## clean Ru(0001), band of the skeletal bend at C bonded to O and Ru (mixed with the skeletal bend at Ru bonded to C and 9 Ru; 2 modes per cell) at the reacting site after the step Ni(CO)4 → Ni(CO)3* + CO*, in-plane cell area of 1.0 nm²
rev-vdW-DF2 results
remark: not checked against measurements; the product may have lower forms
I<sub>IR</sub> per cell (E ⊥ surface): 0.0 km/mol

## bare Au(111), band of the Au-Si stretch of Si bonded to Au and three C (mixed with the skeletal bend at Si bonded to Au and three C; one mode per cell) at the reacting site after the step SiMe3(NMe2) → SiMe3* + NMe2*, 1.2 nm² cell
rev-vdW-DF2 results
remark: not checked against measurements; the real surface's full reconstruction is left out; the product may have lower forms
I<sub>IR</sub> per cell (E ⊥ surface): 11 km/mol

## α-cristobalite SiO<sub>2</sub>(101) surface with 4.9 single silanol groups per nm², band of the Si-O stretch of OH bonded to Si (mixed with the motion of the slab's own bonds; the higher in wavenumber of 2 such; 2 modes per cell) at the reacting site after the step O-SiMe3* + ZrCl4 → O-ZrCl3* + SiMe3Cl (earlier: SiMe3(NMe2) binds at O-H and loses NMe2 as HNMe2), in-plane cell area of 1.6 nm²
DFT (PBEsol) results
remark: not checked against measurements; the product may have lower forms
I<sub>IR</sub> per cell (E ⊥ surface): 5.5 km/mol

## Si(111) with a full monolayer of H in on-top sites, band of the Si-Si stretch of Si bonded to three C and Si (mixed with the motion of the slab's own bonds; one mode per cell) at the reacting site after the step Si-H* + SiMe3(NMe2) → Si-SiMe3* + HNMe2, in-plane cell area of 1.2 nm²
r2SCAN+rVV10 results
remark: not checked against measurements; the product may have lower forms; less sure, as it couples to atoms that were held
I<sub>IR</sub> per cell (E ⊥ surface): 0.5 km/mol